Computed values

According to WC, VFe$_{6}$Co$_{5}$ (Cmmm, no. 65) (+4.5% shear strain between [100] and [010]) (remark: doubtful) has a net moment of 1.93 μB per atom.